First-principles data

NiPt3Te4 (Fmmm), +2% biaxial strain in the (001) plane / HSE06 / D(E) averaged from about 0.2 eV below to about 0.2 eV above E_F: 0.079 states/eV per atom
CrAl (Pm-3m) / r²SCAN (remark: not the ground state) / single-crystal elastic constant C12: 85.02 GPa / single-crystal elastic constant C44: 139.9 GPa / largest atomic spin magnetic moment: 2.867 Bohr magnetons / Poisson's ratio ν_H in the Hill approximation: 0.184 / longitudinal acoustic velocity (polycrystalline average): 7.500 km s⁻¹ / polycrystalline transverse sound velocity: 4.668 km s⁻¹